Computed values

isotropic Eliashberg theory in r2SCAN predicts that Zr2H3S2 [R3m] (spin-orbit: if heavy) has a superconducting critical temperature T$_{c}$ (isotropic Migdal–Eliashberg, r2SCAN, with any spin–orbit coupling correction) of 25.5 K.